compound; space group; theory; remark; energy of formation [eV/atom]
In2Ga3AlP6; Cm; DFT-PBEsol; -; -0.33
ZrSnS2Se2; P2/m; PET-OMAD-S (machine-learned potential); doubtful: it includes the strain energy of another functional's geometry; -0.88
TiWO4; P-421m; DFT (LDA); -; -2.89
In3W; Fm-3m; PET-OMat-S (machine-learned potential); -; 0.90